| Formula | System | Functional | Remark | ω_harm [cm-1] |
|---|---|---|---|---|
| amorphous SiO2 surface with 4.1 OH groups per nm² | band of the O-H stretch of OH bonded to Hf (one mode per cell) at the reacting site after the step (O)2HfCl2* + H2O → (O)2HfCl(OH)* + HCl (earlier: HfCl4 binds at O-H and loses Cl as HCl, then the grafted group loses Cl as HCl to another O-H), simulation cell of 1.5 nm² | PBEsol | such values missed their lab check in r2SCAN+rVV10; one small patch, and a learned potential made the glass; the product may have lower forms | 3785 |